Computed values

[transition-state theory on r2SCAN+rVV10 with PBEsol's prefactor] Mo/Rh(111) (single adatom) (remark: this method missed its lab check on barriers; the slab's magnetism may be an artefact): rate per path of hopping in the easiest direction (25 °C) = 150000 s⁻¹, rate per path of hopping in the easiest direction (100 °C) = 4.4e+06 s⁻¹, rate per path of hopping in the easiest direction (250 °C) = 2.2e+08 s⁻¹, rate per path of hopping in the easiest direction (400 °C) = 1.9e+09 s⁻¹
[scalar-relativistic r2SCAN] an isolated pair of neutral Au and Tl atoms, lowest electronic state found: energy of the next electron configuration found above the lowest (1.6 Å apart) = 0.35 eV
[r2SCAN on HSE06 geometries] 4H-SiC (P63mc, no. 186), titanium-on-silicon substitution (TiSi), 4H polytype, charge -1, spin 1/2, on the quasi-cubic site of Si, about C1 symmetry, nucleus: Ti with 4 C at 2.02 to 2.12 Å, part of the defect and with the most spin (remark: transition-metal guests' couplings missed their lab check; not fully relaxed; sensitive to the k-mesh; the orbital term is left out, and may be large; in a test radical the isotropic part was over 25% off the all-electron value): axial ⁴⁷Ti hyperfine coupling b (A∥ = a + 2b) = 10.6 MHz
[HSE] O vacancy in the vicinity of the a-InGaZn4O7/a-Al2O3 interface, 0.4 Å into the amorphous Al2O3 from interface 2, total charge +1, reaction: H in the O vacancy → the vacancy + H on a nearby anion (remark: one path at one site in one model; not checked against measurements): forward barrier = 1.29 eV, reverse barrier = 0.75 eV, reaction energy (final less initial state) = 0.54 eV